Calculations on B11 ZrAg (space group P4/nmm) with rVV10 yield a DOS within ~0.2 eV of E$_{F}$ of 0.584 states/eV per atom and a ⟨v$_{F}$⟩ of 4.771 10⁵ m/s. With DFT-PBE, we obtain for ordered In$_{0.5}$Ga$_{0.5}$Sb$_{0.5}$As$_{1.5}$ (space group P3m1) (in the unit cell of InGaAlAs$_{3}$) a DOS within ~0.2 eV of E$_{F}$ of 0.479 states/eV per atom. Calculations on MoNbSe$_{6}$V$_{2}$ (space group R3) with DFT-PBE (remark: doubtful) yield a DOS within ~0.2 eV of E$_{F}$ of 0.643 states/eV per atom, a spin polarization ratio near the Fermi energy of 13.74 % and a maximum site-projected spin moment of 1.564 μ_B. Calculations on ordered InTe$_{0.5}$Se$_{0.5}$ (space group P4/mmm) (at p = 6 GPa) with TPSS (remark: doubtful: the k-mesh, or the interpolation on it, may be too coarse) yield a DOS within ~0.2 eV of E$_{F}$ of 0.493 states/eV per atom and a ⟨v$_{F}$⟩ of 7.018 10⁵ m/s. In experiments on FeBr2 (P-3m1), the ordered moment is 4.2 μB (for Fe, 4.2 K). Calculations on CdI2-type iron(II) bromide with LDA (VWN) yield a DOS within ~0.2 eV of E$_{F}$ of 1.019 states/eV per atom, a ⟨v$_{F}$⟩ of 1.092 10⁵ m/s, a spin polarization ratio near the Fermi energy of -100 % and a maximum site-projected spin moment of 3.463 μ_B. Calculations on Li2Sn2C3 (space group R3m) with PBE+D3 yield a DOS within ~0.2 eV of E$_{F}$ of 0.326 states/eV per atom. Calculations on CsCl-type AuCd (under biaxial strain of +0.5% in the (110) plane) with DFT (LDA) yield a DOS within ~0.2 eV of E$_{F}$ of 0.233 states/eV per atom, a ⟨v$_{F}$⟩ of 15.57 10⁵ m/s, an E$_{strain}$ of 0.421 meV/atom and an average in-plane stress (σ$_{xx}$ + σ$_{yy}$)/2 (tensile > 0) of 0.873 GPa. Calculations on MnTe (space group P63/mmc) (+1% biaxial strain in the (11-20) plane) with DFT-PBEsol (remark: doubtful) yield a DOS within ~0.2 eV of E$_{F}$ of 0.367 states/eV per atom.